Crystal & Symmetry & System & Functional & Remark & Result \\
\hline
V2Si2O7 & Fd-3m & S substituting for O (next to 4 V), 1 in 28 & r²SCAN & - & total spin moment ms of the cell 16 μ_B; maximum spin magnetic moment on a single atom 1.700 μ_B \\
Co3Si (001) surface & Cmcm & 3.6-Å-thick slab & r²SCAN & - & net magnetization 1.32 Bohr magnetons per atom \\
KCN6O2 & P-1 & - & MS1 & doubtful: it includes the strain energy of another functional's geometry & ΔEf 0.05 eV atom⁻¹ \\
RbHSeO4 & P1 & - & r²SCAN & doubtful: the cell isn't fully relaxed & theoretical largest energy gap near the Fermi level 4.654 eV; theoretical gap between the highest occupied and lowest unoccupied levels 4.654 eV \\
Ir2Rh (101) surface & I4/mmm & 10.5-Å-thick slab & MS0 & - & theoretical band gap 0.00 eV \\
CaMg2Ir & Cmcm & (001) surface, 12.0 Å film & v2-sregTM & - & workfunction 3.42 eV \\
HfMoFe4 & F-43m & - & optB88-vdW & - & near-Fermi-level density of states (DOS, window half-width ≈ 0.4 eV) 1.497 states/eV per atom; spin polarization near the Fermi level 0.36 %; maximum spin magnetic moment on a single atom 1.614 μ_B \\
Ga5AlAs2Sb4 & Pm & neutral Sb self-interstitial, pure-element reservoirs, 24-atom supercell & MS1 & doubtful: it includes the strain energy of another functional's geometry & defect formation enthalpy ΔHf 2.91 eV \\